First-principles data

| crystal | symmetry | method | remark | formation energy per atom [eV atom⁻¹] |
|---|---|---|---|---|
| Zr₂Hf₂C₃N | R3m, #160 | GGA-PBEsol | doubtful: it includes the strain energy of another functional's geometry | -1.3 |
| Mn₂₀Mo₃C₆ | Fm-3m, #225 | GGA-PBE | - | -0.1 |
| In₂GeSiO₇ | Cm, #8 | r2SCAN+D3(BJ)-ATM | - | -2.2 |
| CoCdTe₂ | R3m, #160 | r²SCAN | not the ground state; doubtful: it includes the strain energy of another functional's geometry | -0.1 |
| TiSiO₄ | P2, #3 | r²SCAN | doubtful: it includes the strain energy of another functional's geometry | -3.1 |
| Ge₆Sn₂Se₇Te | Pm, #6 | PET-OMAD-S (machine-learned potential) | - | -0.3 |
| Pt₂MoSi₃ | Pmc2₁, #26 | LDA | doubtful: it includes the strain energy of another functional's geometry | -0.7 |
| PtCo₄Fe₅ | P4/mmm, #123 | SevenNet-l3i5 (machine-learned potential) | - | -0.1 |